First-principles data

formula, symmetry, functional, shear modulus [GPa], Young's modulus [GPa], Poisson's coefficient ν, mass density [g/cm3], inverse volume compressibility [GPa], universal anisotropy
Sn6AsSe3S2, C2/m, r2SCAN+rVV10, 26.4, 68.8, 0.30, 5.97, 57.6, 2.3
TlGdS2, R-3m, r2SCAN+rVV10, 28.7, 72.6, 0.26, 6.72, 51.2, 0.64